CoSi2 in Fm-3m, Hf_{i} center / PBEsol (remark: not checked against measurements) / formation energy relative to that of Hf's most stable site (extreme Co-rich limit, where a native defect costs no energy) 0.00 eV / formation energy relative to that of Hf's most stable site (extreme Si-rich limit, where a native defect costs no energy) 0.00 eV / formation energy relative to that of Hf's most stable site (chemical potentials midway between their two extremes) 0.00 eV
NiAl in Pm-3m, Hf_{Ni} center / r²SCAN (remark: not checked against measurements) / formation energy relative to that of Hf's most stable site (extreme Ni-rich limit, where a native defect costs no energy) 3.19 eV / formation energy relative to that of Hf's most stable site (extreme Al-rich limit, where a native defect costs no energy) 1.13 eV / formation energy relative to that of Hf's most stable site (chemical potentials midway between their two extremes) 2.16 eV
TiSi2 in Fddd, Hf on Si's site, with a the shortest axis and c the longest / PBEsol (remark: not checked against measurements) / formation energy relative to that of Hf's most stable site (extreme Ti-rich limit, where a native defect costs no energy) 0.09 eV / formation energy relative to that of Hf's most stable site (extreme Si-rich limit, where a native defect costs no energy) 5.38 eV / formation energy relative to that of Hf's most stable site (chemical potentials midway between their two extremes) 2.74 eV
CuAl2 in I4/mcm, substitutional Hf (Hf_Cu) in the off-centre configuration / RPBE (remark: not checked against measurements; a host atom left its site as it relaxed; may depend on the cell's size) / formation energy relative to that of Hf's most stable site (extreme Cu-rich limit, where a native defect costs no energy) 2.39 eV / formation energy relative to that of Hf's most stable site (extreme Al-rich limit, where a native defect costs no energy) 1.26 eV / formation energy relative to that of Hf's most stable site (chemical potentials midway between their two extremes) 1.83 eV